Computed values

When Hf4ON4 (I4/m, #87) is calculated with MACE-MPA-0 (machine-learned potential), the bulk modulus K is 200 GPa.
We ran SevenNet-0 (machine-learned potential) on Pd4Pt4In (I4/mmm) and found that its bulk modulus K is 187 GPa.
We ran PBEsol on BaPdBiSb (Cmcm) and found that its bulk modulus K is 60 GPa.
We ran PBEsol on Pd5AgSn3 (P6_3/mcm, #193) and found that its bulk modulus K is 154 GPa.
We ran MACE-MPA-0 (machine-learned potential) on La2Ni2Zn (C2/m, #12) and found that its bulk modulus K is 64 GPa.
When ordered Al0.625Ga0.375P0.5As0.5 (Cm, #8) is calculated with PBEsol, the bulk modulus K is 71 GPa.
We ran PET-OMat-S (machine-learned potential) on ZrSc2Ir6Co3 (C2/m) and found that its bulk modulus K is 222 GPa.
We ran MACE-MPA-0 (machine-learned potential) on Lu6In2O (Fm-3m, #225) and found that its bulk modulus K is 58 GPa.
We ran PBEsol on Ti8Fe6IrRh (I4/mmm, #139) and found that its bulk modulus K is 210 GPa.
We ran PET-OMat-S (machine-learned potential) on MgCdZnTe3 (Imm2, #44) and found that its bulk modulus K is 37 GPa.
When Hf3Zn2Pb (P4/mmm) is calculated with PBEsol, the bulk modulus K is 108 GPa.
We ran PET-OMat-S (machine-learned potential) on ZrTiAg (I4mm, #107) and found that its bulk modulus K is 99 GPa.
We ran PBEsol on Ta8Nb (I4/mmm, #139) and found that its bulk modulus K is 204 GPa.
When Sc4O (Cmce, #64) is calculated with PBEsol, the bulk modulus K is 76 GPa.
We ran MACE-MPA-0 (machine-learned potential) on Au6InSb (P-6m2, #187) and found that its bulk modulus K is 100 GPa.
We ran PBEsol on ordered Hf0.5Ti0.5Nb2Ga3 (C2/m, #12) and found that its bulk modulus K is 148 GPa.
We ran EAM (force field) on TaWAu (P4/nmm, #129) (remark: doubtful: it relaxed to a cell whose proportions differ from the given one's by over 8%) and found that its bulk modulus K is 185 GPa.
When Al3B2P5 (Imm2, #44) is calculated with r²SCAN, the bulk modulus K is 108 GPa.
We ran PBEsol on Y3Au2Ga (P4/mmm, #123) and found that its bulk modulus K is 87 GPa.
When RbInPo (Cmcm) is calculated with PET-MAD-S 1.6 (machine-learned potential), the bulk modulus K is 18 GPa.
We ran SevenNet-l3i5 (machine-learned potential) on Ho2PdZn (P4/mmm, #123) and found that its bulk modulus K is 79 GPa.
When Mg2Sc3Ag (P4/mmm, #123) is calculated with MACE-MPA-0 (machine-learned potential), the bulk modulus K is 55 GPa.
When Fe3Ni4Pd (Cmmm) is calculated with PET-OMat-S (machine-learned potential), the bulk modulus K is 160 GPa.
When Ti3W3Al2 (R32, #155) is calculated with EAM (force field), the bulk modulus K is 180 GPa.
We ran r²SCAN on lead(II) selenide (P6_3/mmc, #194) and found that its bulk modulus K is 50 GPa. Experimentally, PbSe (phase not stated) has a bulk modulus of 54.1 GPa (298 K, adiabatic).
We ran HSEsol on YSc2GaC (P4/mmm) and found that its bulk modulus K is 104 GPa.
When La2PtN2 (I4/mmm, #139) is calculated with MACE-MPA-0 (machine-learned potential), the bulk modulus K is 93 GPa.
We ran PET-OMAD-S (machine-learned potential) on Ca4GeTe4S (I4, #79) and found that its bulk modulus K is 41 GPa.
When RhSeI (P21/m) is calculated with rev-vdW-DF2, the bulk modulus K is 31 GPa.
We ran PBEsol on Y6GaTe5 (C2/m, #12) and found that its bulk modulus K is 64 GPa.
We ran MACE-MPA-0 (machine-learned potential) on M'-LuTaO4 (P2/c) (remark: doubtful: this method may have relaxed the cell to another structure than the given one) and found that its bulk modulus K is 135 GPa.
When BaBePH (P3m1) is calculated with PBEsol, the bulk modulus K is 64 GPa.